First-principles data

crystal; symmetry; case; method; remark; result
intermediate in the gas-phase exchange of ligands between Ta(CH3)2Br3 and Al(CH3)3 to give Ta(CH3)3Br2 and Al(CH3)2Br; -; S = 0, new bonds formed and old bonds not yet broken; PW6B95-D3(BJ)//ωB97X-D3(BJ); not checked against measurements; relative enthalpy at 298 K (vs. separated reactants) -37.9 kJ/mol
gas-phase abstraction Cu(P(CH3)3)(acac) + H → Cu(P(CH2)(CH3)2)(acac) + H2; -; acac: acetylacetonate; ωB97X-D3(BJ); -; "Hirshfeld stockholder charge on the first product's copper atom 0.46 e; internuclear distance R(H–H) of the bond created in the second product 0.76 Å; bond order (Mayer) of the H-H bond created in the second product 1.00"
tetragonal ZrSiO4; I4_1/amd; oxygen–silicon divacancy (VO–VSi), charge -1, spin 1/2, about C1 symmetry, nucleus: O with 1 Si at 1.62 Å and 2 Zr at 2.27 to 2.28 Å, 2.23 Å from the atom with the most spin; r2SCAN on HSE06 geometries; "this charge is never the stable one; in a test radical the isotropic part was over 25% off the all-electron value"; "¹⁷O A_iso -77.7 MHz; ¹⁷O anisotropic hfi parameter (A∥ − a)/2 -14.8 MHz"
aqueous Si-Ge scission with F⁻ as the etching species (SiH2(OH)-Ge(SiH3)3 cluster for SiGe); -; 3 additional explicit water molecules, 1 M etchant, associative mechanism; r2SCAN-D4/SMD//B3LYP-D4; "this method missed its lab check; no saddle was found, so a constrained structure stands in for it; in ωB97M-V/SMD it lies below a neighboring minimum, so is no barrier from that side"; Gibbs free energy of TS2 (Si–Ge bond cleavage) relative to the separated reactants at 25 °C 12.7 kJ/mol
polar orthorhombic (Pca21) ZrO2 with Y on 3.12% of the cation sites, Gd on 3.12% of the cation sites and compensating vacancies on 1.56% of the O sites; -; stress-free, one quasi-random Zr30YGdO63 cell, single domain, axis 1 the long one and 3 along the polarization as counted from fluorite; r2SCAN+rVV10; not checked against measurements; "stiffness tensor element c11 356 GPa; stiffness tensor element c22 370 GPa; stiffness tensor element c33 364 GPa; stiffness tensor element c23 122 GPa; stiffness tensor element c13 111 GPa; stiffness tensor element c12 143 GPa"
cubic TiN; Fm-3m; (100) cleavage with Hf replacing Ti atoms at the fracture plane, 2.79 Hf/nm² (1 per 4 in-plane primitive cells), charge-neutral cell, cleaved between planes 2.12 Å apart, Ti and N in the outermost layer of both faces; r2SCAN+rVV10 on r2SCAN geometries; not checked against measurements; "W_sep(with Hf) − W_sep(pure) per Hf atom for rigid cleavage -0.42 eV; maximum traction under rigid separation (estimated at the r2SCAN peak-traction opening) 32.2 GPa; estimated change in peak cohesive stress (σ_max − σ_max,pure)/σ_max,pure at the r2SCAN peak-traction opening -5.3 %"
amorphous In-Ga-Zn oxide (In:Ga:Zn = 1:1:2); -; "Zn atom (bonded to 4 O; 3.99 Å from the defect) (the lower in shift of 2 such) at interstitial H (charge -1; as H on metal; nearest metals Ga at 1.6 Å, In at 2.2 Å, Zn at 2.6 Å, Zn at 2.7 Å and Ga at 3.6 Å)"; DFT (r2SCAN); "not checked against measurements; a learned potential made the glass; usually not the lowest form at this charge; includes a lasting rearrangement of the glass; without the cell's charged background, about 0.2 eV higher per unit of positive charge; with the core hole its sign may differ"; "Zn 1s binding energy shift without final-state effects, relative to the Zn average in the defect-free film -0.22 eV; defect-induced initial-state shift in the Zn 1s binding energy of the same atom 0.22 eV"
surface reaction SiH2I2_ads → SiHI2_ads + H_ads on Ti5Si3(0001), Si/Ti termination; -; -; RPBE//rev-vdW-DF2; "the program warned about an electronic state; the barrier may be too low, as DFT didn't follow the whole path; it probably has a faster way to split"; transition-state energy referenced to the vapor-phase reactant -1.47 eV